{"compound": "orthorhombic TiPdSi2", "space_group": "Pmn2_1", "method": "PET-MAD-S 1.6 (machine-learned potential)", "bulk modulus [GPa]": 139}
{"compound": "orthorhombic Ag2Cu3NiSn2", "space_group": "Amm2", "method": "PET-OMat-S (machine-learned potential)", "bulk modulus [GPa]": 97}
{"compound": "cubic ZnCdGa4O8", "space_group": "F-43m", "method": "DFT-LDA", "bulk modulus [GPa]": 192}
{"compound": "Cd2Hg2ZnS5", "space_group": "Imm2", "method": "PET-OMat-S (machine-learned potential)", "bulk modulus [GPa]": 54}
{"compound": "orthorhombic B3P2N", "space_group": "Cmc2_1", "method": "PET-OMat-S (machine-learned potential)", "bulk modulus [GPa]": 198}
{"compound": "hexagonal NiAl7", "space_group": "P-6m2", "method": "EAM (force field)", "remark": "doubtful: it relaxed to a cell whose proportions differ from the given one's by over 8%", "bulk modulus [GPa]": 84}
{"compound": "tetragonal Cs2HI", "space_group": "P4/mbm", "method": "BLYP", "bulk modulus [GPa]": 10}
{"compound": "rock-salt CaSe", "space_group": "Fm-3m", "method": "r2SCAN meta-GGA", "bulk modulus [GPa]": 52, "observed": "bulk modulus = 51 GPa"}
{"compound": "rhombohedral Ge2Si2C", "space_group": "R3m", "method": "GFN1-xTB (tight binding)", "bulk modulus [GPa]": 90}
{"compound": "monoclinic HfNbZrTiO8", "space_group": "Pm", "method": "MACE-MPA-0 (machine-learned potential)", "bulk modulus [GPa]": 137}
{"compound": "trigonal TiW3Al2C2", "space_group": "P3m1", "method": "GGA-PBEsol", "bulk modulus [GPa]": 200}
{"compound": "cubic MgCuIn4S8", "space_group": "F-43m", "method": "PET-MAD-S 1.6 (machine-learned potential)", "bulk modulus [GPa]": 72}
{"compound": "cubic SrTiO3", "space_group": "Pm-3m", "method": "MACE-MPA-0+D3(BJ) (machine-learned potential)", "bulk modulus [GPa]": 180, "observed": "bulk modulus = 174.1 GPa (perovskite, cubic, 298 K, adiabatic, from single-crystal elastic constants, ultrasonic pulse)"}
{"compound": "monoclinic In6SbAs4P", "space_group": "Cm", "method": "GGA-PBEsol", "bulk modulus [GPa]": 54}
{"compound": "Ta3WO8", "space_group": "C2/m", "method": "MACE-MPA-0 (machine-learned potential)", "remark": "doubtful: it relaxed to a cell whose proportions differ from the given one's by over 8%", "bulk modulus [GPa]": 203}
{"compound": "zinc-blende AlN", "method": "GGA-PBEsol", "bulk modulus [GPa]": 202, "observed": "AlN (wurtzite, P63mc): bulk modulus = 210.1 GPa (Brillouin scattering)"}
{"compound": "Ni6Al7In2", "space_group": "R3", "method": "PET-OMat-S (machine-learned potential)", "bulk modulus [GPa]": 123}
{"compound": "cubic Y4MgZnS8", "space_group": "F-43m", "method": "PET-OMat-S+D3(BJ) (machine-learned potential)", "bulk modulus [GPa]": 68}
{"compound": "tetragonal Co2ZnSn", "space_group": "P4/mmm", "method": "MACE-MPA-0 (machine-learned potential)", "bulk modulus [GPa]": 149}
{"compound": "monoclinic In2Sc2GaAlN6", "space_group": "Cm", "method": "SevenNet-l3i5 (machine-learned potential)", "bulk modulus [GPa]": 141}
{"compound": "orthorhombic Si2SnGe", "space_group": "Pmm2", "method": "r2SCAN meta-GGA", "bulk modulus [GPa]": 73}
{"compound": "tetragonal Cs3TaO8", "space_group": "I-42m", "method": "r2SCAN meta-GGA", "bulk modulus [GPa]": 31}
{"compound": "HfZrAu4", "space_group": "C2/m", "method": "PET-OMAD-S (machine-learned potential)", "bulk modulus [GPa]": 158}
{"compound": "orthorhombic AgCuNiSn", "space_group": "Pmn2_1", "method": "PET-OMat-S (machine-learned potential)", "bulk modulus [GPa]": 111}